Simulation summary

| Crystal | Space group | Functional | Remark | Energy of formation [eV/atom] | measured |
|---|---|---|---|---|---|
| GeSe | Ibam | DFT (LDA) | doubtful: it includes the strain energy of another functional's geometry | -0.09 | GeSe (Pnma): formation enthalpy -50.3 kJ/mol (298.15 K, fluorine combustion calorimetry) |